Computed values

compound	functional	bulk modulus B<sub>0</sub> [GPa]
elpasolite Cs<sub>2</sub>KCrF<sub>6</sub>	LDA+U	51